Simulation summary

Formula  Space group  Case  Theory  Remark  Result
gas-phase silylation Cu(dmap)2 + SiH2Cl2 → Cu(SiHCl2)(dmap) + Hdmap  -  Hdmap: 1-dimethylamino-2-propanol, dmap: 1-dimethylamino-2-propoxide  transition-state theory with Eckart tunneling on PW6B95-D3(BJ)//ωB97X-D3(BJ)  not checked against measurements  log₁₀ of the rate coefficient in cm³ molecule⁻¹ s⁻¹ at 100 °C in the high-pressure limit -21.7; log₁₀ of the rate coefficient in cm³ molecule⁻¹ s⁻¹ at 200 °C in the high-pressure limit -20.5; log₁₀ of the rate coefficient in cm³ molecule⁻¹ s⁻¹ at 300 °C in the high-pressure limit -19.7; log₁₀ of the rate coefficient in cm³ molecule⁻¹ s⁻¹ at 400 °C in the high-pressure limit -19.2
α-quartz SiO2  -  (As_Si + Zr_Si) complex, total magnetization (μB): 1 for q = 0, 0 for q = -1  DFT-HSE06  one charge is never the lowest (negative U)  configuration coordinate displacement ΔQ for the 0/-1 transition 6.04 amu^½ Å; maximum atomic displacement between charge states 0 and -1 0.33 Å
Al  Fm-3m  Ru_Al center  DFT-r2SCAN  not checked against measurements  Ru defect formation energy (reference: elemental bulk Ru) -1.75 eV
amorphous In-Ga-O with In:Ga = 3:1  -  O atom (bonded to 3 In and 1 Ga at 1.88 to 2.29 Å), pristine, quenched model 5  LAK on r2SCAN geometries  such values missed their lab check; a learned potential made the glass  oxygen-17 quadrupolar coupling C_Q 1.68 MHz
cubic Y2O3  Ia-3  vacancy of Y next to interstitial H, charge -1, spin 1/2, on the Y site with 6 O at a mean 2.28 Å, about C1 symmetry, nucleus: O with 3 Y at 2.29 to 2.39 Å, with the most spin  r2SCAN on HSE06 geometries  this charge is never the stable one  CQ(¹⁷O) -13.5 MHz; ∫(ρ↑ − ρ↓) dV over the atom's Voronoi cell 0.783 electrons
slab model of the tetragonal ZrO2 (101) surface (P42/nmc, free-standing, 6 cation layers)  -  indexed on a 3.6 × 3.6 × 5.2 Å cell, with 2 H2O taken up on each face, doped with 2 Al for Zr and 1 O vacancy per 45 Å² cell, dopants in the second cation layer  r2SCAN+rVV10  not checked against measurements; includes a lasting rearrangement of the host  mean change on doping in the bond vectors of cation layer 1, counted from the face near the dopants 0.93 Å; mean change on doping in the bond vectors of cation layer 2, counted from the face near the dopants 0.62 Å; mean change on doping in the bond vectors of cation layer 3, counted from the face near the dopants 0.15 Å; mean change on doping in the bond vectors of cation layer 4, counted from the face near the dopants 0.03 Å; mean change on doping in the bond vectors of cation layer 5, counted from the face near the dopants 0.02 Å; mean change on doping in the bond vectors of cation layer 6, counted from the face near the dopants 0.03 Å
the reaction CoCl2* + H* → CoCl* + HCl* on Co/Si-terminated CoSi(100) precovered with 15.4 H per nm²  -  1.17 nm² cell  optB88-vdW//rev-vdW-DF2  the same calculation in rev-vdW-DF2 missed its lab check on clean surfaces' barriers; no saddle, and the path may rise further  peak energy of the proposed reaction pathway with respect to the separately adsorbed reactants 1.46 eV
monoclinic Ga2O3  -  Pb_Ga center, octahedral Ga site, +1 charge state, free-carrier scattering neglected, directionally averaged  PBEsol (partly with r2SCAN force constants) + T-matrix and Boltzmann transport  the same calculation in r2SCAN missed its lab check on dopants that give free carriers; the defect's scattering is probably a little low  lattice contribution to the thermal conductivity at 300 K with 1 × 10¹⁷ defects per cm³ 17.0 W/m·K; kL (300 K, defect conc. 1e18 cm⁻³) 16.9 W/m·K; kL (300 K, defect conc. 1e19 cm⁻³) 16.2 W/m·K; phonon thermal conductivity at 300 K and a defect density of 1 × 10²⁰ cm⁻³ 12.9 W/m·K; lattice thermal conductivity κL (300 K, 1e21 defects/cm³) 6.95 W/m·K
C on the N sublattice near the interface of an Al0.25Ga0.75N film pseudomorphic to GaN(0001)  -  d = 4.2 Å into GaN, interface 1: Ga-polar GaN(0001)/Al0.25Ga0.75N  TASK  one site in one model; shallow levels aren't counted  stable charge state q at EF = EV (GaN) 0.00 e; equilibrium charge state with EF at the conduction band edge of GaN -1 e
F-terminated amorphous HfO2 (6.7 F nm⁻²)  -  C atom (bonded to 3 H and C; one of 2 alike) of intact adsorbed acetylacetone (enol), adsorption density 0.84 nm⁻²  HSE06 ΔSCF on r2SCAN+rVV10 geometries  its lab check passed, but had no case like this; one small patch, and a learned potential made the glass; the surface is metastable, as it has a lower form  binding energy Eb of the carbon 1s level with respect to the vacuum level of the surface without adsorbates (calibrated to one measured line) 291.56 eV
TaP  I41md  free-standing 0.57 nm thick (001) film, 4 atomic layers, unlike faces with the top one Ta-terminated, with 9 N atoms/nm² adsorbed in an ordered layer on the top face, 300 K, current along the less conductive in-plane <100> axis  RPBE on rescaled r2SCAN geometries  not checked against measurements  ballistic conductance per unit width 4.98 G₀/nm; ballistic conductance per unit cross-sectional area 0.672 ×10¹⁵ S/m²; ratio of ballistic conductance per cross-sectional area to that of the bulk 13.3; σ/σ_bulk in the constant relaxation time approximation with τ = τ_bulk 8.00
NH2O⁻ attack on Si(SiH3)F2-H (a cluster representing silicon) with Si–H cleavage in water  -  associative pathway, 3 additional explicit waters, etchant concentration 1 mol/L  ωB97M-V/SMD//B3LYP-D4  this method missed its lab check  ΔG‡ at 25 °C (maximum rise in G from the reactants or any prior on- or off-path minimum) 59.5 kJ/mol; log10 of the per-bond transition state theory rate in s⁻¹ at 25 °C in 1 M etchant 2.4
hexagonal La2O3  P-3m1  Sb_La center, net magnetization 1 μB (q = -1), 0 μB (q = -2), metastable geometry for q = -1  DFT-HSE06  one charge is never the lowest (negative U); such values missed their lab check  ΔE_rel at q = -1, initial geometry q = -2 0.98 eV; Huang–Rhys factor for lattice relaxation after the charge-state change -2 → -1, evaluated in charge state -1 39; effective vibrational energy ħΩ of the charge -1 state along the -1/-2 configuration coordinate 19 meV; ΔE_rel at q = -2, initial geometry q = -1 1.09 eV; Huang–Rhys factor for lattice relaxation after the charge-state change -1 → -2, evaluated in charge state -2 40; effective vibrational energy ħΩ of the charge -2 state along the -1/-2 configuration coordinate 22 meV
wurtzite GaN  -  (Ca_Ga + Ge_Ga) complex, charge +1, spin 1/2, about C1 symmetry, nucleus: Ga with 4 N at 1.93 to 1.95 Å, 3.37 Å from the atom with the most spin  PBEsol on HSE06 geometries  the isotropic part lacks core polarization  isotropic hf interaction constant a of ⁶⁹Ga -15.1 MHz; b(⁶⁹Ga) (axial hf term, A∥ = a + 2b) 0.56 MHz
Ge(SiH3)2(OH)-SiH3 + HF2⁻ + NH4⁺ reaction (aqueous, Ge-Si cleavage, SiGe cluster model)  -  adduct-free direct pathway, 1 M etchant as a preformed complex, 3 added explicit waters  PBE0-D3(BJ)/SMD//B3LYP-D4  this method missed its lab check; in ωB97M-V/SMD it lies below a neighboring minimum, so is no barrier from that side  G(TS2, 2 H transfers) − G(separated reactants) at 25 °C 150.0 kJ/mol
baddeleyite (ZrO2)  -  (Ti_Zr + V_O) complex, charge +1, spin 1/2, on the O site with 3 Zr at a mean 2.09 Å, about C1 symmetry, nucleus: O with 1 Ti at 2.02 Å and 3 Zr at 2.15 to 2.27 Å, 2.02 Å from the atom with the most spin  r2SCAN on HSE06 geometries  in a test radical the isotropic part was over 25% off the all-electron value  ¹⁷O hyperfine coupling (Axx + Ayy + Azz)/3 -3.47 MHz; ¹⁷O anisotropic hfi parameter (A∥ − a)/2 -3.03 MHz